optPBE-vdW gives InSb5Te9 (space group #1) a calculated highest occupied to lowest unoccupied eigenvalue gap of 0.024 eV.
LC-ωPBE predicts that neutral F at an interstitial site in YScO3 (space group #148) (40-atom cell) has a calculated highest occupied to lowest unoccupied eigenvalue gap of 8.486 eV, a M_tot per cell of 1 μ_B and a highest spin moment of any atom of 0.804 μ_B.
DFT-HSE06 predicts that a Sb substitutional on S (site 1 of 3) in 6H-ZnS (1 in 24) (remark: doubtful: a missing or small moment may come from starting with too little spin, or none) has a calculated highest occupied to lowest unoccupied eigenvalue gap of 0.000 eV.
DFT-PBEsol gives an Au substitutional on Zn in ZnGeO3 ilmenite (1 in 8) a calculated highest occupied to lowest unoccupied eigenvalue gap of 0.000 eV.
DFT-PBEsol predicts that Hf2Pt2S3Se5 (space group P3m1) has a calculated highest occupied to lowest unoccupied eigenvalue gap of 0.154 eV.
DFT-HSE06 gives Si substituting for As (site 5 of 6) in In7AlAs8 (space group Pmm2) (12.5% Si) a calculated highest occupied to lowest unoccupied eigenvalue gap of 0.000 eV.
r²SCAN+rVV10 gives TaNbAsP (space group Cc) a calculated highest occupied to lowest unoccupied eigenvalue gap of 0.000 eV.
DFT-PBEsol gives a neutral Cd interstitial in Cd3SSe2 (space group P63mc) (48-atom cell) a calculated highest occupied to lowest unoccupied eigenvalue gap of 0.000 eV.
DFT-PBEsol gives neutral interstitial Sn in Pb4SnS4Se (space group #12) (30-atom cell) a calculated highest occupied to lowest unoccupied eigenvalue gap of 0.000 eV.
DFT-PBEsol gives a neutral Hg-on-Zn antisite (site 1 of 3) in CdHg3Zn3Te7 (space group #160) (42-atom cell) a calculated highest occupied to lowest unoccupied eigenvalue gap of 0.000 eV.
DFT-PBEsol predicts that a Cd substitutional on Ga in InGaAlSb3 (space group #3) (1 in 4) has a calculated highest occupied to lowest unoccupied eigenvalue gap of 0.000 eV.
rev-vdW-DF2 gives a P substitutional on N (next to 2 In, 2 Sc and 2 Y) in Y2Sc3In3N8 (space group #115) (1 in 16) a calculated highest occupied to lowest unoccupied eigenvalue gap of 0.000 eV.